PBEsol gives Ge-site Sb (Sb_Ge) (site 6 of 8) in SnGe2 (space group Cm, no. 8) (1/24 substitution) a DOS within ~0.4 eV of EF of 0.201 states/eV per atom.